Within HSE06, V_N + H near the Si$_3$N$_4$/Si(001) interface (distance from interface 1 into the amorphous Si$_3$N$_4$: 2.1 Å) (remark: one site in one model) is found to have a spin-only total magnetic moment of the supercell, charge state +1 of 1 Bohr magnetons, a shortest bond length of the H atom, to Si, charge state +1 of 1.542 Å, an IAO charge of the H atom, charge state +1 of -0.18 e and a largest Hirshfeld atomic magnetic moment, on Si, in charge state +1 of 0.45 Bohr magnetons. Within HSE06, a near-interface O vacancy plus F at the 4H-SiC(11-20)/SiO$_2$ interface (distance from interface 1 into the amorphous SiO$_2$: 0.6 Å) (remark: one site in one model) is found to have a spin-only total magnetic moment of the supercell, charge state +1 of 0.00 Bohr magnetons, a shortest bond length of the F atom, to Si, charge state +1 of 1.744 Å and an IAO charge of the F atom, charge state +1 of -0.43 e. an O vacancy near the interface of SiO2 on Ge(001) (2.8 Å into the amorphous SiO2 from interface 2, at a site bonded to 2 Si) was studied in HSE06 (remark: one site in one model), where its spin-only total magnetic moment of the supercell, charge state 0 equals 0.00 Bohr magnetons and its shortest Si–Si internuclear distance across the vacancy with defect charge q = 0 equals 2.36 Å. V_O with added F near the a-HfO$_2$/a-SiO$_2$ interface (distance from interface 1 into the amorphous HfO$_2$: 2.0 Å) was studied in HSE06 (remark: one site in one model), where its spin-only total magnetic moment of the supercell, charge state +1 equals 0.00 Bohr magnetons, its shortest bond length of the F atom, to Hf, charge state +1 equals 2.220 Å and its IAO charge of the F atom, charge state +1 equals -0.49 e. interstitial H near the orthorhombic Hf$_{0.5}$Zr$_{0.5}$O$_2$(100)/amorphous Al$_2$O$_3$ interface (0.9 Å into the orthorhombic Hf0.5Zr0.5O2 from interface 2, bonded to 1 O at charge +1, bonded to 1 Al + 1 Hf + 1 Zr at charge -1) was studied in HSE06 (remark: one site in one model; the H stays a proton, with its electrons on the stack's own atoms), where its spin-only total magnetic moment of the supercell, charge state 0 equals 1 Bohr magnetons, its shortest bond length of the H atom, to O, charge state 0 equals 1.007 Å, its IAO charge of the H atom, charge state 0 equals 0.28 e and its largest Hirshfeld atomic magnetic moment, on Zr, in charge state 0 equals 0.30 Bohr magnetons. Within HSE06, C on Si's site near the interface of Al2O3 on 4H-SiC(0001) (0.6 Å into the 4H-SiC from interface 2, the C face, (000-1), of 4H-SiC against Al2O3, at a site bonded to 4 C) (remark: one site in one model) is found to have a spin-only total magnetic moment of the supercell, charge state 0 of 0.00 Bohr magnetons, a shortest bond length of the C atom, to C, charge state 0 of 1.364 Å and an IAO charge of the C atom, charge state 0 of -0.31 e. Al$_2$O$_3$/In$_{0.5}$Ga$_{0.5}$As(110) interface with a nearby arsenic vacancy (distance into In$_{0.5}$Ga$_{0.5}$As from interface 1 of 7.1 Å, interface 1 being the upper (110) face of In$_{0.5}$Ga$_{0.5}$As against Al$_2$O$_3$, neighbours 2 Ga + 2 In) was studied in HSE06 (remark: one site in one model), where its spin-only total magnetic moment of the supercell, charge state -1 equals 0.00 Bohr magnetons and its shortest distance between neighbouring atoms across the vacancy, Ga-In, charge state -1 equals 2.90 Å. an O vacancy with added S near the interface of HfO2/SiO2 on Si0.75Ge0.25(001) strained to Si (in amorphous SiO$_2$, 0.1 Å from interface 1, where SiO$_2$ meets the top (001) surface of Si$_{0.75}$Ge$_{0.25}$) was studied in HSE06 (remark: one site in one model; the defect moves or rebonds away from this site), where its spin-only total magnetic moment of the supercell, charge state +2 equals 0.00 Bohr magnetons, its shortest bond length of the S atom, to Si, charge state +2 equals 2.051 Å and its IAO charge of the S atom, charge state +2 equals -0.37 e.